Calculations on a shorted capacitor of tetragonal (P4mm) PbZr0.5Ti0.5O3 (001) between V(001) electrodes (17 cation planes thick, ending in (Zr,Ti)O2, ordered alloy, bcc V strained to fit the film, abrupt single-domain model, planes counted from the interface that the polarization points away from) with r²SCAN+rVV10 (remark: not checked against measurements; the electrode is strained by up to 5.3%) yield a mean cation Bader charge q_Bader in cation plane 13 of 2.45 e, a mean cation Bader charge q_Bader in cation plane 14 of 1.40 e, a mean cation Bader charge q_Bader in cation plane 15 of 2.44 e, a mean cation Bader charge q_Bader in cation plane 16 of 1.39 e and a mean cation Bader charge q_Bader in cation plane 17 of 1.85 e.

Calculations on a polar tetragonal (P4mm) BaTiO3(001) slab between the (001) faces of two short-circuited platinum electrodes (17 cation planes thick, ending in TiO2, fcc Pt strained to fit the film, abrupt single-domain model, with Hf in place of all the outermost cations at its top interface, polarized toward the top interface, reached by spontaneous reversal from the opposite polarity, planes counted from the interface that the polarization points away from) with r²SCAN+rVV10 (remark: not checked against measurements) yield a mean cation Bader charge q_Bader in cation plane 13 of 2.28 e, a mean cation Bader charge q_Bader in cation plane 14 of 1.56 e, a mean cation Bader charge q_Bader in cation plane 15 of 2.28 e, a mean cation Bader charge q_Bader in cation plane 16 of 1.56 e and a mean cation Bader charge q_Bader in cation plane 17 of 2.47 e.

With r²SCAN+rVV10, we obtain for a polar tetragonal (P4mm) PbTiO3(001) slab between the (001) faces of two short-circuited copper electrodes (16 cation planes thick, ending in TiO2 below and PbO above, fcc Cu strained to fit the film, abrupt single-domain model, polarized toward the top interface, planes counted from the interface that the polarization points away from) (remark: not checked against measurements; the electrode is strained by up to 8.7%) a mean cation Bader charge q_Bader in cation plane 13 of 2.30 e, a mean cation Bader charge q_Bader in cation plane 14 of 1.43 e, a mean cation Bader charge q_Bader in cation plane 15 of 2.30 e and a mean cation Bader charge q_Bader in cation plane 16 of 1.03 e.